First-principles data

monoclinic HfO2 (P21/c), C on O's site next to Nb on Hf's site, charge +2, spin 1/2, on the O site with 3 Hf at a mean 2.08 Å, about C1 symmetry, nucleus: O with 1 Nb at 2.13 Å and 3 Hf at 2.13 to 2.33 Å, 2.76 Å from the atom with the most spin | PBEsol on HSE06 geometries | ¹⁷O isotropic hyperfine coupling constant: -4.77 MHz | A$_{dip}$(¹⁷O) (A∥ = A$_{iso}$ + 2A_dip): -2.93 MHz | ¹⁷O nuclear quadrupole coupling e²Qq/h: 1.11 MHz | Voronoi spin population of the atom: 0.019 electrons
sapphire (alumina), Pt$_{Al}$, charge +2, spin 1/2, about C1 symmetry, nucleus: O with 4 Al at 1.84 to 2.05 Å, 3.46 Å from the atom with the most spin | PBEsol on HSE06 geometries | ¹⁷O isotropic hyperfine coupling constant: -2.70 MHz | A$_{dip}$(¹⁷O) (A∥ = A$_{iso}$ + 2A_dip): -6.16 MHz | ¹⁷O nuclear quadrupole coupling e²Qq/h: 2.29 MHz | Voronoi spin population of the atom: 0.037 electrons
ordered Hf$_{0.5}$Zr$_{0.5}$O$_{2}$ (Pc, #7), W$_{Hf}$-Mg$_{Hf}$ pair, polar orthorhombic phase, Hf and Zr in alternate (001) planes, charge -1, spin 1/2, about C1 symmetry, nucleus: O with 1 W at 2.06 Å, 2 Zr at 2.17 to 2.30 Å and 1 Hf at 2.29 Å, 2.06 Å from the atom with the most spin | HSE06 hybrid DFT | ¹⁷O isotropic hyperfine coupling constant: 0.40 MHz | A$_{dip}$(¹⁷O) (A∥ = A$_{iso}$ + 2A_dip): -4.98 MHz | ¹⁷O nuclear quadrupole coupling e²Qq/h: -2.13 MHz | EFG asymmetry (V$_{xx}$ − V$_{yy}$)/V$_{zz}$: 0.66 | Voronoi spin population of the atom: 0.039 electrons | p contribution to the site's PAW-sphere spin magnetisation: 0.011 electrons
magnesium oxide, Va$_{Mg}$-F$_{O}$ pair, charge 0, spin 1/2, about C4v symmetry, nucleus: O with 6 Mg at 2.08 to 2.14 Å, 2.94 Å from the atom with the most spin, mean of 4 alike | HSE06 hybrid DFT (remark: HSE06, which gave the structure, may spread the hole too far) | ¹⁷O isotropic hyperfine coupling constant: -2.14 MHz | A$_{dip}$(¹⁷O) (A∥ = A$_{iso}$ + 2A_dip): -4.95 MHz | ¹⁷O nuclear quadrupole coupling e²Qq/h: -0.72 MHz | EFG asymmetry (V$_{xx}$ − V$_{yy}$)/V$_{zz}$: 0.60 | Voronoi spin population of the atom: 0.027 electrons | s-projected spin magnetization within the atom's PAW sphere: 0.001 electrons
monoclinic zirconia, Ta$_{Zr}$-Sr$_{Zr}$ pair, charge 0, spin 1/2, about C1 symmetry, nucleus: O with 1 O at 2.09 Å and 4 Zr at 2.22 to 2.47 Å, 2.09 Å from the atom with the most spin | PBEsol on HSE06 geometries (remark: this charge is never the stable one) | ¹⁷O isotropic hyperfine coupling constant: -58.5 MHz | A$_{dip}$(¹⁷O) (A∥ = A$_{iso}$ + 2A_dip): -63.6 MHz | ¹⁷O nuclear quadrupole coupling e²Qq/h: -5.84 MHz | Voronoi spin population of the atom: 0.407 electrons
alpha-quartz silica (P3$_{2}$21, #154), K$_{i}$-Al$_{Si}$ pair, charge +1, spin 1/2, about C1 symmetry, nucleus: O with 2 Si at 1.61 to 1.62 Å, 2.56 Å from the atom with the most spin | PBEsol on HSE06 geometries (remark: HSE06, which gave the structure, may spread the hole too far) | ¹⁷O isotropic hyperfine coupling constant: -9.01 MHz | A$_{dip}$(¹⁷O) (A∥ = A$_{iso}$ + 2A_dip): -13.0 MHz | ¹⁷O nuclear quadrupole coupling e²Qq/h: -4.45 MHz | Voronoi spin population of the atom: 0.079 electrons
monoclinic gallium oxide, Va$_{Ga}$-Sn$_{Ga}$ pair, charge -1, spin 1/2, on the Ga site with 4 O at a mean 1.84 Å and the Ga site with 4 O at a mean 1.84 Å, about Cs symmetry, nucleus: O with 2 Ga at 1.98 to 1.99 Å, with the most spin | DD-PBE0 on HSE06 geometries (remark: this charge is never the stable one) | ¹⁷O isotropic hyperfine coupling constant: -47.2 MHz | A$_{dip}$(¹⁷O) (A∥ = A$_{iso}$ + 2A_dip): -136 MHz | ¹⁷O nuclear quadrupole coupling e²Qq/h: -14.8 MHz | Voronoi spin population of the atom: 0.938 electrons
tetragonal germanium dioxide, Si$_{Ge}$-Al$_{Ge}$ pair, charge 0, spin 1/2, about Cs symmetry, nucleus: O with 2 Ge at 1.85 to 1.87 Å and 1 Al at 1.91 Å, 2.7 Å from the atom with the most spin, mean of 2 alike | r2SCAN on HSE06 geometries (remark: in a test radical the isotropic part was over 25% off the all-electron value) | ¹⁷O isotropic hyperfine coupling constant: -5.51 MHz | A$_{dip}$(¹⁷O) (A∥ = A$_{iso}$ + 2A_dip): -6.55 MHz